Q: What does PBEsol on r2SCAN geometries give for interstitially incorporated Zr in amorphous Ti35Al15N50 (relaxed from the largest voids, site-averaged) (remark: the same calculation in r2SCAN missed its lab check; a learned potential made the glass; the glass settled further at some sites; single hops understate the barrier to diffusion)?
A: The barrier of the easiest single hop is 2.03 eV.

Task: estimate the r2SCAN on HSE06 geometries result for Bi_{Si} in diamond cubic silicon [No. 227] (charge 0, spin 1/2, about Td symmetry, nucleus: Si with 4 Si at 2.36 Å, 6.8 Å from the atom with the most spin, mean of 4 alike) (remark: the cell is far too small for this state).
Answer: net spin on the atom (in its Voronoi cell) 0.002 electrons

Task: estimate the HSE06 result for an Al vacancy near the interface of SiO2 on the polar faces of Al0.25Ga0.75N (1.4 Å into the Al0.25Ga0.75N from interface 2, the N face, (000-1), of Al0.25Ga0.75N against SiO2, at a site bonded to 4 N, Fermi level at the VBM of Al0.25Ga0.75N, against fcc Al) (remark: one site in one model; the defect moves or rebonds away from this site; includes a wider rearrangement of the stack; a hybrid's energy for a metal is a doubtful reference; not checked against measurements).
Answer: formation energy (charge +4) 4.92 eV, formation energy (charge +3) 4.63 eV, formation energy (charge +1) 7.03 eV and formation energy (charge 0) 8.90 eV

Task: estimate the HSE06 on r2SCAN+rVV10 geometries result for ZrO2:Be (3.12 cat%) in the monoclinic P21/c phase with compensating V_O on 1.56% of sites (polar-phase (111) in-plane lattice, ε∥ = 0%, this phase in its lowest-energy epitaxial orientation, single quasirandom Zr31BeO63 supercell) (remark: not checked against measurements; the monoclinic phase is strongly distorted).
Answer: highest filled level relative to the polar Pca21 film's (aligned at the anions) -0.09 eV and lowest empty level relative to the polar Pca21 film's (aligned at the anions) 0.19 eV

Task: estimate the HSE06 result for a Ge vacancy near the interface of SiO2 on Si0.5Ge0.5(001) strained to Si (3.7 Å into the Si0.5Ge0.5 from interface 1, at a site bonded to 1 Ge + 3 Si) (remark: one site in one model; this method missed its lab check; includes rebonding).
Answer: vertical level above valence band of Si0.5Ge0.5 (charge 0 to -1) 0.88 eV, relaxation energy after the vertical transition (charge 0 to -1) 0.30 eV, vertical level above valence band of Si0.5Ge0.5 (charge -1 to 0) 0.22 eV, relaxation energy after the vertical transition (charge -1 to 0) 0.36 eV and mass-weighted displacement ΔQ between the charge states (0/-1) 4.8 amu^½ Å

Q: What does RPBE//rev-vdW-DF2 give for MoCp(CO)2(NO) adsorbed on Mo(110) precovered with 4.6 O per nm² (1.75 nm² cell) (remark: the same calculation in rev-vdW-DF2 missed its lab check on clean surfaces; an adsorbed state may be short-lived; it may split as it lands)?
A: The change in adsorption energy from the clean surface (positive if weaker) is 0.23 eV.

Task: estimate the r²SCAN result for Ir_{Ga} in zinc-blende gallium(III) arsenide [No. 216] (charge +2, atom: Ga with 4 As at 2.44 to 2.52 Å, 4.0 Å from the defect).
Answer: Bader charge of Ga (ground state) 0.65 e and change in the Bader charge of Ga (from the perfect crystal) -0.02 e

Task: estimate the r²SCAN result for cubic ruthenium metal (Ru) [No. 225] (shear plane (111), shear direction [-1-12], remaining stresses zero).
Answer: lowest phonon frequency (over a small supercell's wavevectors without the translations, negative if imaginary, at 7% shear strain) 2.67 THz